Simulation summary

HSE06-D3(BJ) on r2SCAN+rVV10 geometries predicts that one B atom on free-standing pristine monolayer 1H-WS2 (remark: r2SCAN+rVV10 missed the one such barrier measured; bonds of the sheet break open; only between two bound sites, not for getting free; partly strain, at r2SCAN+rVV10's lattice constant) has a penetration barrier through the sheet from the landing site of 0.33 eV. r²SCAN predicts that wurtzite AlN with Ca on 4.17% of the cation sites and Ge on 4.17% of the cation sites (stress-free, one quasi-random Al44Ca2Ge2N48 cell, uniform polarization reversal through the layered hexagonal structure) (remark: the same calculation in r2SCAN+rVV10 missed its lab check; real films switch at far lower fields) has an intrinsic switching field from the maximum slope of the energy path, forward of 33.3 MV/cm and an intrinsic coercive field for backward switching, from the steepest slope of the energy path of 33.6 MV/cm. r2SCAN+rVV10 predicts that the band of the bend of OH bonded to Si (mixed with the Si-O stretch of OH bonded to Si; the lower in wavenumber of 2 such; one mode per cell) at the reacting site after the step O-H* + SiMe3(NMe2) → O-SiMe2(NMe2)* + CH4 on amorphous SiO2 with 4.1 OH per nm² (1.5 nm² cell) (remark: one small patch, and a learned potential made the glass; noisy force constants; the product may have lower forms) has a relative weight of the specified vibration in the band of 51 %. RPBE on rescaled rev-vdW-DF2 geometries predicts that outward S diffusion at Si-terminated C54 TiSi2(111) (axes a < b < c, 1.5 S atoms/nm², from its most stable site up to 2.15 Å deep to that on the surface) (remark: not checked against measurements; the clean surface is partly reconstructed; a host atom moved far off its site; metastable, as a structure with a displaced host atom lies lower; the saddle leads to a state with a displaced host atom) has an energy barrier for the entire pathway, neglecting zero-point vibrational energy of 0.28 eV.